Task: estimate the r2SCAN result for CaGe2LaPd (C2/m).
Answer: ⟨ε_2^inter⟩ (800–2500 nm) 20

Q: What does r2SCAN give for AlGaO3 (Pna21)?
A: The number of electrons in occupied 4s states per Ga atom is 0.5, the VBM-referenced center of mass of the occupied Ga 4s partial DOS is -5.73 eV, the number of electrons in occupied 4p states per Ga atom is 0.7, the VBM-referenced center of mass of the occupied Ga 4p partial DOS is -3.57 eV, the number of electrons in occupied 3p states per Al atom is 0.6 and the VBM-referenced center of mass of the occupied Al 3p partial DOS is -3.84 eV.